PBEsol on HSE06 bands gives electrons in Zn4TeSe3 (P-43m) a DOS effective mass including valley degeneracy at room temperature of 0.14 m_0, an effective DOS N_eff (T = 300 K) of 0.14 ×10¹⁹ per cm³, a calculated Seebeck coefficient S at room temperature and 1 × 10¹⁸ cm⁻³ of -220 μV/K, a calculated maximum power factor S²σ at room temperature of 5.9 μW/(cm K²), a high-frequency dielectric constant of 6.60 and a low-frequency dielectric constant ε(0) of 9.5.
HSE06 with spin–orbit coupling predicts that mobile holes (h⁺) in tetragonal Ag₂GaAlTe₄ (I4̄, #82) has a peak thermoelectric power factor per relaxation time at room temperature for a thermopower magnitude of 100 μV/K or more of 5.2 ×10¹⁰ W/(m K² s).
HSE06 with spin–orbit coupling predicts that orthorhombic MgSiAsP (I2₁2₁2₁, #24) has an undoped electrical conductivity over relaxation time at 900 K of 3.9e-05 ×10¹⁸ per Ω m s.
r2SCAN predicts that PdIn (Pm-3m) has a pressure dependence ∂νi/∂P of the highest-frequency vibration of 3.2 cm-1/GPa, a Grüneisen parameter γi of the highest-wavenumber mode of 3.10, a minimum phonon Gruneisen parameter with a low-frequency cutoff of 50 cm-1 of 3.1 and an incompressibility of 133 GPa.
r2SCAN predicts that orthorhombic Cu₂ZnSiTe₂Se₂ (Fmm2, #42) (evaluated at temperature T = 600 K) has an upper cut-off frequency enclosing 50% of the integrated spectral thermal conductivity κ(ω) for 100 nm grains of 40 1/cm and an upper cut-off frequency enclosing 90% of the integrated spectral thermal conductivity κ(ω) for 100 nm grains of 83 1/cm.
r2SCAN predicts that Lu4Zr3O12 (P-1) has a maximum phonon frequency of 743 1/cm, a DOS-weighted average phonon frequency ωav of 338 1/cm, a Debye characteristic temperature from the first moment of the phonon spectrum of 648 K, a widest phononic band gap of 10 1/cm, a zero-point energy of 62.8 meV/atom and a cV(298 K) of 0.319 kJ/(kg K).
r2SCAN+U and PBEsol+U predicts that monoclinic Cu₂NiO₂ (C2/c, #15) has an εs of 10.
HSE06 with spin–orbit coupling predicts that negative charge carriers (e⁻) in chalcopyrite-type zinc tin phosphide has a 900 K Seebeck coefficient when doped to 1e+18 carriers per cubic centimeter of -589 μV/K, a 900 K Seebeck coefficient when doped to 1e+19 carriers per cubic centimeter of -405 μV/K, a 900 K Seebeck coefficient when doped to 1e+20 carriers per cubic centimeter of -263 μV/K and a 900 K Seebeck coefficient when doped to 1e+21 carriers per cubic centimeter of -134 μV/K.
r2SCAN with spin–orbit coupling predicts that negative charge carriers (e⁻) in triclinic ZnSnF₄ (P1̄, #2) has a 600 K Seebeck coefficient when doped to 1e+18 carriers per cubic centimeter of -541 μV/K, a 600 K Seebeck coefficient when doped to 1e+19 carriers per cubic centimeter of -344 μV/K, a 600 K Seebeck coefficient when doped to 1e+20 carriers per cubic centimeter of -160 μV/K and a 600 K Seebeck coefficient when doped to 1e+21 carriers per cubic centimeter of -63 μV/K.
r2SCAN gives SnP3 (R-3m) an rms thermal displacement of Sn atoms parallel to c at 298 K of 0.100 Å, a root mean square atomic displacement (Sn, ⊥ c, 298 K) of 0.091 Å, an rms thermal displacement of P atoms parallel to c at 298 K of 0.108 Å and a root mean square atomic displacement (P, ⊥ c, 298 K) of 0.088 Å.
r2SCAN and r2SCAN+rVV10 gives Lu(OH)2Cl (Pnma) an εs of 9.
r2SCAN predicts that tetragonal Cu₂MnGaSe₄ (I4̄2m, #121) has an rms thermal displacement of Cu atoms parallel to c at 298 K of 0.128 Å, a root mean square atomic displacement (Cu, ⊥ c, 298 K) of 0.127 Å, an rms thermal displacement of Mn atoms parallel to c at 298 K of 0.123 Å, a root mean square atomic displacement (Mn, ⊥ c, 298 K) of 0.114 Å, an rms thermal displacement of Ga atoms parallel to c at 298 K of 0.108 Å and a root mean square atomic displacement (Ga, ⊥ c, 298 K) of 0.110 Å.
r2SCAN predicts that orthorhombic CaIrSn₂ (Cmcm, #63) (remark: without LO-TO splitting) has a highest Γ-point phonon frequency of 205 1/cm.
r2SCAN predicts that Sr3AgSbO6 (R-3c) has a mean on-site force constant Φii of Ag of 74 N/m, a mean on-site force constant Φii of Sr of 113 N/m, a mean on-site force constant Φii of Sb of 565 N/m and a mean on-site force constant Φii of O of 156 N/m.
PBEsol on HSE06 bands with spin–orbit coupling gives mobile holes (h⁺) in wurtzite magnesium telluride a DOS effective mass including valley degeneracy at room temperature of 1.5 m_0, an effective DOS N_eff (T = 300 K) of 4.7 ×10¹⁹ per cm³, a calculated Seebeck coefficient S at room temperature and 1 × 10¹⁸ cm⁻³ of 500 μV/K, a calculated maximum power factor S²σ at room temperature of 6.4 μW/(cm K²), a high-frequency dielectric constant of 5.00 and a low-frequency dielectric constant ε(0) of 7.4.
HSE06 predicts that mobile holes (h⁺) in cubic DyNiBi (F4̄3m, #216) has a (S²σ/τ)_max at room temperature of 8.2 ×10¹⁰ W/(m K² s), a (S²σ/τ)_max at T = 600 K of 22 ×10¹⁰ W/(m K² s) and a (S²σ/τ)_max at T = 900 K of 37 ×10¹⁰ W/(m K² s).
r2SCAN+rVV10 predicts that monoclinic MnPtSe₄ (C2/m, #12) (evaluated at temperature T = 300 K) has a single-grain lattice thermal conductivity κl (a axis, 100 nm grain) of 3.1 W/m·K, an intragrain lattice thermal conductivity along b for a grain size of 100 nm of 15 W/m·K and an intragrain lattice thermal conductivity along c for a grain size of 100 nm of 8.9 W/m·K.
r2SCAN with spin–orbit coupling predicts that negative charge carriers (e⁻) in orthorhombic LiB₁₃C₂ (Imma, #74) has a (S²σ/τ)_max at room temperature of 11 ×10¹⁰ W/(m K² s), a (S²σ/τ)_max at T = 600 K of 32 ×10¹⁰ W/(m K² s) and a (S²σ/τ)_max at T = 900 K of 55 ×10¹⁰ W/(m K² s).
r2SCAN+rVV10 predicts that rhombohedral chromium disulfide (R3m, #160) (evaluated at temperature T = 600 K) has a median mean free path of heat-carrying phonons of 39 nm, a thermal-conductivity-weighted median phonon group velocity of 3.7 km/s and a median relaxation time τ of the heat carriers of 7.9 ps.
HSE06 with spin–orbit coupling predicts that mobile holes (h⁺) in orthorhombic BiScO₄ (Cmmm, #65) has a (S²σ/τ)_max at room temperature of 5.2 ×10¹⁰ W/(m K² s), a (S²σ/τ)_max at T = 600 K of 14 ×10¹⁰ W/(m K² s) and a (S²σ/τ)_max at T = 900 K of 27 ×10¹⁰ W/(m K² s).
r2SCAN predicts that orthorhombic ZnTeO₄ (Pnc2, #30) has an εs of 14.
r2SCAN+rVV10 gives tetragonal KGdTe₄ (P4/nbm, #125) (evaluated at temperature T = 600 K) a lattice thermal conductivity of 0.78 W/m·K, a κL (isotopically pure) of 0.78 W/m·K, a lattice thermal conductivity at a grain size of 100 nm of 0.66 W/m·K, a phononic thermal diffusivity of 0.64 mm²/s, a heat capacity at constant volume (Cv) of 1.22 MJ/(m³ K) and a heat-capacity-weighted anharmonic linewidth (% of frequency) of 5.3.
r2SCAN predicts that orthorhombic BaCu₂CoSe₄ (Ama2, #40) (evaluated at temperature T = 300 K) (remark: metallic, and in good metals electrons carry most of the heat; the lattice part leaves out scattering by electrons, so may be too high) has a single-grain lattice thermal conductivity κl (a axis, 100 nm grain) of 1.1 W/m·K, an intragrain lattice thermal conductivity along b for a grain size of 100 nm of 0.99 W/m·K and an intragrain lattice thermal conductivity along c for a grain size of 100 nm of 0.93 W/m·K.
r2SCAN gives AuScO2 (R-3m) a per-axis rms displacement of Au atoms from equilibrium at 0 K of 0.035 Å, a per-axis rms displacement of Sc atoms from equilibrium at 0 K of 0.044 Å and a per-axis rms displacement of O atoms from equilibrium at 0 K of 0.053 Å.